With r2SCAN+rVV10, we obtain for WSe2 [P63/mmc] (2H polytype, in shear on (10-10) along [-12-10], other stresses relaxed) a shortest W–Se bond length at peak stress among bonds present in the unstrained crystal of 2.46 Å and a longest W-Se distance at maximum stress among pairs that are neighbours in the undeformed lattice of 2.61 Å.

With HSE06-D3(BJ)//r2SCAN+rVV10, we obtain for the reaction OH* + H* → O* + H2(g) (elimination from an adsorbed fragment; the group's H leaves with the other site's H) at two bonded surface atoms (In-OH and N-H) on otherwise clean (10-10)-oriented InN surface (A = 1.61 nm² per surface cell) (remark: not checked against measurements; the surface rearranged as it relaxed) a reaction energy to separated products at the most favorable site found of 4.55 eV.

With RPBE//rev-vdW-DF2, we obtain for the surface reaction SiH2I2_ad → SiHI2_ad + H_ad on Si-terminated TaSi2(10-12) in the presence of 7.9 coadsorbed Br per nm² (in-plane cell area 1.53 nm²) (remark: the surface itself rearranges; the layer has a lower arrangement that the search missed; the layer rearranges into a higher form than its reference, and a lower one may exist; may include a further rebuilding of the surface; the barrier may be far too high, as the top wasn't joined to the reactant; no saddle, as the path falls straight to the products) a ΔE from the separately adsorbed products to the top of the proposed path of 1.78 eV.

Calculations on an O atom (bonded to 1 In, 1 Ga and 1 Zn; 3.80 Å from the defect) at interstitial H (charge +1; as a hydroxyl; nearest metals Ga at 2.2 Å, Zn at 2.4 Å, Zn at 2.4 Å, Zn at 2.5 Å and In at 2.7 Å) in amorphous InGaZnO4 (cooled at 3 K/ps) with HSE06 on r2SCAN geometries (remark: such values missed their lab check; a learned potential made the glass; the sign means little, as η is near 1) yield an electric quadrupole coupling constant C_Q of the O-17 nucleus of -3.23 MHz.